First-principles data

| compound | symmetry | case | functional | calculated surface gap [eV] |
|---|---|---|---|---|
| (130)-oriented C10H8N6Se2Zn surface | Cmce | H termination above HSe, C2H (out of C4H2N), N, C, C2HN (out of C4H2N), H, N, Zn, N and HSe | r2SCAN+rVV10 | 1.65 |
| (112)-oriented Hf2ON2 surface | I4/mmm | Hf termination above ON2 | r²SCAN | 1.22 |